DFT results

Calculations on Sn₂ZnBeN₄ (I4̄) with PBEsol yield a V/N of 12.1 Å³/atom.
Calculations on CoMoP (P6̄2m) with PBEsol yield a lowest optical phonon frequency at Γ (imaginary shown as negative) of 176.1 cm-1, a phonon-limited in-plane resistivity ρ_ab at 300 K of 55.26 μΩ-cm, a phonon-limited resistivity along the c axis at 300 K of 67.64 μΩ-cm, an electron-phonon coupling constant λ of 0.302 and an electronic mean free path ℓ at 300 K of 3.191 nm.
Calculations on orthorhombic CuSrO₂ (under biaxial strain of -3% in the (010) plane) with optPBE-vdW (remark: doubtful: a missing or small moment may come from starting with too little spin, or none) yield a D(E) averaged from about 0.2 eV below to about 0.2 eV above E_F of 0.189 states/eV per atom.
Calculations on ordered Sn₀.₅Si₀.₅P (I4̄2d) with PBEsol yield a D(E) averaged from about 0.2 eV below to about 0.2 eV above E_F of 0.120 states/eV per atom.